First-principles data

HSE predicts that substitutional La on the Si site (La<sub>Si</sub>) in beta-Si<sub>3</sub>N<sub>4</sub> (remark: this charge state isn't settled) has a nearest-neighbour La–N distance, charge state +1 of 2.32 Å, a La displacement from the ideal lattice site, charge state +1 of 2.22 Å, a nearest-neighbour La–N distance, charge state 0 of 2.29 Å, a La displacement from the ideal lattice site, charge state 0 of 2.21 Å, a nearest-neighbour La–N distance, charge state -1 of 2.28 Å and a La displacement from the ideal lattice site, charge state -1 of 2.20 Å.
HSE predicts that substitutional La on the B site (La<sub>B</sub>) in Al<sub>7</sub>BN<sub>8</sub> (space group Cm) (alloy with ordered site occupancies) (remark: this charge state isn't settled) has a nearest-neighbour La–N distance, charge state 0 of 2.31 Å, a La displacement from the ideal lattice site, charge state 0 of 0.11 Å, a nearest-neighbour La–N distance, charge state -2 of 2.29 Å and a La displacement from the ideal lattice site, charge state -2 of 0.07 Å.
r2SCAN+rVV10 predicts that substitutional La on the B site (La<sub>B</sub>) in hexagonal BN has a nearest-neighbour La–N distance, charge state +1 of 2.23 Å, a La displacement from the ideal lattice site, charge state +1 of 1.24 Å, a nearest-neighbour La–N distance, charge state 0 of 2.21 Å, a La displacement from the ideal lattice site, charge state 0 of 1.07 Å, a nearest-neighbour La–N distance, charge state -1 of 2.25 Å and a La displacement from the ideal lattice site, charge state -1 of 1.18 Å.